Q: What does r²SCAN+rVV10 give for vacancy-compensated In-doped zinc-blende Zn0.67Mg0.33O (In on 12.5% and vacancies on 6.25% of cation sites) (stress-free, one quasi-random Zn23Mg16In6O48 cell)?
A: The effective coordination number (ECN) of O is 3.7 and the average bond distance of O to its bonded neighbors is 1.979 angstrom.